{"formula": "BaFe₂I₈", "sg": "C2/m, #12", "xc": "r2SCAN+U+rVV10", "mean Bader basin volume (Ba) [Å³]": 30.7, "mean Bader basin volume (Fe) [Å³]": 14.1, "mean Bader basin volume (I) [Å³]": 51.6}
{"formula": "Rb₃Tl₃HgF₈", "sg": "R3̄m, #166", "xc": "r2SCAN meta-GGA", "mean Bader basin volume (Rb) [Å³]": 25.5, "mean Bader basin volume (Tl) [Å³]": 29.9, "mean Bader basin volume (Hg) [Å³]": 18.6, "mean Bader basin volume (F) [Å³]": 16.3}
{"formula": "FrNaFe₂Cl₈", "sg": "C2/m, #12", "xc": "r2SCAN+U+rVV10", "mean Bader basin volume (Fr) [Å³]": 44.3, "mean Bader basin volume (Na) [Å³]": 9.1, "mean Bader basin volume (Fe) [Å³]": 11.2, "mean Bader basin volume (Cl) [Å³]": 34.0}
{"formula": "Rb₃NdTb₂S₆", "sg": "C2/m, #12", "xc": "r2SCAN+rVV10", "mean Bader basin volume (Rb) [Å³]": 27.4, "mean Bader basin volume (Nd) [Å³]": 19.1, "mean Bader basin volume (Tb) [Å³]": 16.4, "mean Bader basin volume (S) [Å³]": 33.2}
{"formula": "Cs₂KAlSb₂", "sg": "Ibam, #72", "xc": "r2SCAN+rVV10", "mean Bader basin volume (Cs) [Å³]": 43.9, "mean Bader basin volume (K) [Å³]": 22.4, "mean Bader basin volume (Al) [Å³]": 12.0, "mean Bader basin volume (Sb) [Å³]": 57.6}
{"formula": "BiNi₂FeO₆", "sg": "R3, #146", "xc": "r2SCAN+U", "mean Bader basin volume (Bi) [Å³]": 12.8, "mean Bader basin volume (Ni) [Å³]": 8.8, "mean Bader basin volume (Fe) [Å³]": 8.0, "mean Bader basin volume (O) [Å³]": 11.9}
{"formula": "Sc5Ir4Si10", "sg": "P4/mbm", "xc": "r2SCAN meta-GGA", "mean Bader basin volume (Sc) [Å³]": 11.0, "mean Bader basin volume (Ir) [Å³]": 25.2, "mean Bader basin volume (Si) [Å³]": 15.5}
{"formula": "In₃BrCl₅", "sg": "Cmmm, #65", "xc": "r2SCAN+rVV10", "mean Bader basin volume (In) [Å³]": 22.0, "mean Bader basin volume (Br) [Å³]": 38.8, "mean Bader basin volume (Cl) [Å³]": 32.2}